Within HSE06, hydrogen interstitial near the heterointerface of an amorphous Al2O3 film on amorphous Si3N4 (4.0 Å into the amorphous Si3N4 from interface 2, bonded to 1 N at charge +1, bonded to 1 N at charge -1) (remark: one site in one model; the H stays a proton, with its electrons on the stack's own atoms; this method missed its lab check) is found to have a 14N isotropic hyperfine interaction at the main spin-bearing atom, charge state 0 of 24.7 MHz.
Within r²SCAN, interstitial H in amorphous In-Mg oxide (In:Mg = 5:1) (Fermi level at the conduction band minimum, against ½H2) (remark: a learned potential made the glass; not checked against measurements) is found to have a site-to-site standard deviation of the formation energy in charge state +1 of 0.20 eV and a standard deviation of the formation energy over sites in charge state -1 (only hydride configurations counted for charge -1) of 0.33 eV.
SiCl2/Si-terminated Mo3Si(110) with an C precoverage of 8.9 nm⁻² (1.35 nm² cell) was studied in rev-vdW-DF2 (remark: the surface itself rearranges; an adsorbed state may be short-lived; may include a further rebuilding of the surface), where its net QTAIM charge on the adsorbate equals -0.17 e, its Δφ on adsorption equals 0.24 eV and its highest harmonic wavenumber of the adsorbate equals 514 cm⁻¹.
Within DD-RSH-CAM, Pt in an interstitial position in α-SnO in P4/nmm is found to have a d_min(Pt–Sn), q = +1 of 2.50 Å.
Within r²SCAN, a Zn atom (with a share of the trapped electrons; neighbours O at 1.99, 2.04 and 2.09 Å; nearest metal Ga at 2.36 Å; 4.92 Å from the defect) at interstitial H (charge -1; as a hydroxyl; nearest metals Zn at 2.4 Å, Ga at 2.4 Å, Ga at 2.6 Å, Ga at 2.8 Å and Zn at 3.1 Å) in amorphous In-Ga-Zn-O (In:Ga:Zn = 1:3:6) (remark: such values missed their lab check; a learned potential made the glass; metals trap two of the electrons, and in HSE06 such forms are almost never as stable as charge +1) is found to have an electric quadrupole interaction constant C_Q(⁶⁷Zn) of 30.6 MHz and a quadrupolar asymmetry of 0.50.
An Al–Be defect pair (Al_Ga–Be_Ga) in wurtzite GaN in P6_3mc (charge 0, Cs symmetry, local vibrational mode: the 6th highest of 8, in a phonon gap) was studied in r²SCAN, where its fraction of the mode's kinetic energy localized on the defect's Al atom equals 0.48, its mode kinetic energy fraction on the larger contributor of 2 nearby Ga atoms equals 0.08, its fractional contribution to the mode's kinetic energy from the larger contributor of 2 nitrogen atoms 1.88 Å from the defect's aluminum equals 0.07, its kinetic energy distribution (KED) fraction for the more weakly contributing of 2 N atoms located 1.88 Å from the defect Al equals 0.07, its modal KE fraction (nearby Ga, lower value of 2) equals 0.07 and its tilt of the defect Al atom's oscillation direction away from the c-axis equals 89 deg.
monoclinic (P21/c) HfO2 with Gd on 6.25% of the cation sites and compensating vacancies on 1.56% of the O sites (clamped to the polar phase's (111) plane at +1% biaxial strain, in its own lowest orientation, one quasi-random Hf30Gd2O63 cell) was studied in r²SCAN+rVV10 (remark: not checked against measurements; the monoclinic phase is strongly distorted), where its energy difference from the polar Pca2_1 film, E − E_film(Pca2_1) equals 52.1 meV per formula unit.
A substitutional Mn impurity at the Al site in RhAl in Pm-3m (rich limits set by the pure elements or spontaneous vacancies, ignoring other compounds) was studied in optB86b-vdW on r²SCAN geometries (remark: not checked against measurements), where its Mn impurity formation energy in the Rh-rich limit, referenced to bulk Mn equals -0.63 eV and its Mn impurity formation energy in the Al-rich limit, referenced to bulk Mn equals 1.10 eV.